Within r²SCAN, C<sub>2</sub>Cr<sub>3</sub>N<sub>5</sub>Ti<sub>4</sub> [R3m] is found to have a heat of formation of -1.20 eV atom⁻¹.
Within PBEsol, Al<sub>3</sub>Mo<sub>2</sub>O<sub>12</sub>W [C2/m] is found to have a heat of formation of -2.53 eV atom⁻¹.
Ag<sub>3</sub>CoTi<sub>4</sub> [P4/mmm] was studied in r²SCAN+rVV10, where its heat of formation equals -0.03 eV atom⁻¹.
In<sub>2</sub>NbO<sub>8</sub>V [P2] was studied in LDA, where its heat of formation equals -2.50 eV atom⁻¹.
Within r²SCAN, C3H6MoN2O6 [P21/m] (remark: doubtful: it includes the strain energy of another functional's geometry) is found to have a heat of formation of -0.57 eV atom⁻¹.
Within r²SCAN, ordered Sn<sub>0.2</sub>Ge<sub>0.8</sub> [R-3m] is found to have a heat of formation of 0.08 eV atom⁻¹.
Within SCAN, Fe3GaSn2 [P6/mmm] (remark: not the ground state) is found to have a heat of formation of -0.05 eV atom⁻¹.
Within PET-OMat-S (machine-learned potential), Pb2HgZnSe4 [Pm] is found to have a heat of formation of -0.42 eV atom⁻¹.
Within r²SCAN, Ag<sub>4</sub>Cl<sub>5</sub>Cu [R3m] (remark: doubtful: it relaxed to a cell whose proportions differ from the given one's by over 8%) is found to have a heat of formation of -0.56 eV atom⁻¹.
Ge<sub>2</sub>InO<sub>7</sub>Sc [C2] (C2 order with 33% unlike pairs) was studied in PBEsol, where its heat of formation equals -2.16 eV atom⁻¹.
Within LAK, cesium hexafluoroiridate(IV) (Cs<sub>2</sub>IrF<sub>6</sub>) [Fm-3m] (remark: doubtful: it includes the strain energy of another functional's geometry) is found to have a heat of formation of -2.53 eV atom⁻¹.
MgIr2O6 [Cmmm] was studied in LAK (remark: doubtful: it includes the strain energy of another functional's geometry), where its heat of formation equals -1.42 eV atom⁻¹.